DFT results

r²SCAN predicts that Sc2PtSi [No. 11] has a calculated fundamental gap including spin–orbit effects of 0.00 eV.
r²SCAN predicts that Ca5AuIn4 [No. 123] has a calculated fundamental gap including spin–orbit effects of 0.00 eV.
r²SCAN predicts that ScPt2Au [I-4m2] has a calculated fundamental gap including spin–orbit effects of 0.00 eV.
r²SCAN+U predicts that Tl5Ce2F12 [C2/m] has a calculated fundamental gap including spin–orbit effects of 0.00 eV.
r²SCAN predicts that Ta2Ru5P [No. 55] has a calculated fundamental gap including spin–orbit effects of 0.00 eV.
r²SCAN predicts that Co3Rh2Pt2 [No. 12] has a calculated fundamental gap including spin–orbit effects of 0.00 eV.
r²SCAN predicts that Ta3IrAl2C [Fd-3m] has a calculated fundamental gap including spin–orbit effects of 0.00 eV.
r²SCAN predicts that SrIrGe [P213] has a calculated fundamental gap including spin–orbit effects of 0.00 eV.